Computed values

PBEsol predicts that the neutral V_Pt defect in BaPtAs (P2_13, No. 198) (24 atoms per supercell) has a density of states within about 0.4 eV of the Fermi level of 0.447 states/eV per atom.
rVV10 gives the Bi_Se defect (next to 3 Mo) in TaMoSe4 (P-6m2, No. 187) (1 in every 16 substituted) (remark: doubtful) a density of states within about 0.4 eV of the Fermi level of 0.511 states/eV per atom.
PBEsol gives LuSc3Os8 (P3m1, No. 156) a density of states within about 0.4 eV of the Fermi level of 0.898 states/eV per atom and an energy of mixing from LuOs2 and ScOs2 in the P63/mmc structure of 1.578 meV/atom.
PBEsol gives N substituting for C (site 4 of 5) in Al4HfZrC5 (R3m) (6.67% N) a density of states within about 0.4 eV of the Fermi level of 0.101 states/eV per atom.
PBE predicts that a neutral Pt-on-Ga antisite in PtHg2GaPb2 (R-3m) (24-atom cell) has a density of states within about 0.4 eV of the Fermi level of 0.418 states/eV per atom.
r2SCAN+SOC gives the neutral Ag_Zn defect in PtAgCuZn (Pmm2, No. 25) (32 atoms per supercell) a density of states within about 0.4 eV of the Fermi level of 0.310 states/eV per atom.
optB88-vdW gives the P_S defect (next to 3 W) in NbWS4 (P-6m2, No. 187) (1 in every 16 substituted) (remark: doubtful) a density of states within about 0.4 eV of the Fermi level of 0.469 states/eV per atom.
r2SCAN+D3(BJ)-ATM gives the Ta_W defect (site 1 of 4) in TiW7 (Cmmm, No. 65) (dopant: Ta, 14.3%) a density of states within about 0.4 eV of the Fermi level of 0.640 states/eV per atom.
rSCAN gives Zr substituting for Hf in Hf2SiAs3 (P-4m2) (25% Zr) a density of states within about 0.4 eV of the Fermi level of 0.283 states/eV per atom.
r2SCAN+rVV10 gives Pt4SSe7 (Pm) a density of states within about 0.4 eV of the Fermi level of 0.180 states/eV per atom.
LDA gives the neutral V_Ge defect (next to 1 C) in Ge3Si3C2 (P3m1, No. 156) (32 atoms per supercell) a density of states within about 0.4 eV of the Fermi level of 0.152 states/eV per atom.
r²SCAN gives a neutral W vacancy (site 1 of 2) in TaW3Si8 (Pmmm) (24-atom cell) a density of states within about 0.4 eV of the Fermi level of 0.263 states/eV per atom.
PBEsol predicts that NbWTi2O8 (Pm) has a density of states within about 0.4 eV of the Fermi level of 0.430 states/eV per atom.
vdW-DF-cx predicts that W3ReS8 (Pmm2, No. 25) has a density of states within about 0.4 eV of the Fermi level of 0.224 states/eV per atom.
PBEsol gives Zn substituting for Al in Ni2GaAl (Fm-3m) (1 in 8) a density of states within about 0.4 eV of the Fermi level of 0.462 states/eV per atom.
PBEsol gives the Sn_Ge defect in ThGeTe (I4/mmm, No. 139) (dopant: Sn, 10%) (remark: doubtful) a density of states within about 0.4 eV of the Fermi level of 0.261 states/eV per atom.
r²SCAN gives the Zr_Ta defect (site 1 of 3) in TiTa3C3 (R3m, No. 160) (1 in every 12 substituted) a density of states within about 0.4 eV of the Fermi level of 0.365 states/eV per atom.
PBEsol predicts that a neutral Co-on-Ag antisite in CoAg (R-3m) (32-atom cell) has a density of states within about 0.4 eV of the Fermi level of 1.145 states/eV per atom, a spin polarisation near the Fermi level of -73.50 %, a net spin moment of the cell of 28.85 μB and a largest spin moment on one atom of 1.793 μB.
PBE gives MnB2 (manganese diboride) (P6/mmm, No. 191) a density of states within about 0.4 eV of the Fermi level of 0.249 states/eV per atom and a largest spin moment on one atom of 2.155 μB. When MnB2 (P6/mmm) is measured, the ordered moment is 2.6 μB (for Mn, 77 K).
AM05 predicts that Ag substituting for Au in TiAu4 (C2/m) (1 in 24) (remark: doubtful) has a density of states within about 0.4 eV of the Fermi level of 0.483 states/eV per atom.
GFN1-xTB (tight binding) gives the Sb_Ge defect (site 1 of 2) in Si3CGe2 (P3m1, No. 156) (1 in every 8 substituted) a density of states within about 0.4 eV of the Fermi level of 0.159 states/eV per atom.
PBE predicts that HfMo2TiO8 (Pmmm, No. 47) has a density of states within about 0.4 eV of the Fermi level of 0.421 states/eV per atom, a spin polarisation near the Fermi level of 82.37 % and a largest spin moment on one atom of 1.591 μB.
r²SCAN gives the S_N defect in WC-type tantalum nitride (1 in every 18 substituted) a density of states within about 0.4 eV of the Fermi level of 0.074 states/eV per atom.
PBE gives a neutral Nb-on-V antisite in TaNbVN3 (P3m1) (24-atom cell) a density of states within about 0.4 eV of the Fermi level of 0.134 states/eV per atom.
PBE gives TaWSi2C4 (P3m1) a density of states within about 0.4 eV of the Fermi level of 0.370 states/eV per atom.
LDA predicts that a neutral Nb interstitial in NbWTe4 (P-6m2) (24-atom cell) has a density of states within about 0.4 eV of the Fermi level of 0.550 states/eV per atom.
PBE gives the Al_Si defect (next to 3 Si and 1 Sn) in Si3Ge2Sn (P3m1, No. 156) (1 in every 12 substituted) a density of states within about 0.4 eV of the Fermi level of 0.106 states/eV per atom.
AM05 predicts that SnPbGe2 (Pm, No. 6) has a density of states within about 0.4 eV of the Fermi level of 0.216 states/eV per atom.
PBE gives N substituting for C (next to 6 Hf) in HfNbAlC (P-3m1) (1 in 8) a density of states within about 0.4 eV of the Fermi level of 0.341 states/eV per atom.
PBEsol gives a neutral Zn-on-Mg antisite in Mg2HgZnO4 (P4/mmm) (32-atom cell) a density of states within about 0.4 eV of the Fermi level of 0.086 states/eV per atom.
r2SCAN+D3(BJ)-ATM predicts that La3Te2S (I4/mmm, No. 139) has a density of states within about 0.4 eV of the Fermi level of 0.545 states/eV per atom, a shear modulus (Hill average) of 30.02 GPa, a Young's modulus (Hill average) of 77.77 GPa, an elastic constant C11 of 101.7 GPa, an elastic constant C12 of 65.32 GPa and an elastic constant C13 of 28.64 GPa.
RPBE gives CsCl-type LiHg (Pm-3m, No. 221) a density of states within about 0.4 eV of the Fermi level of 0.316 states/eV per atom.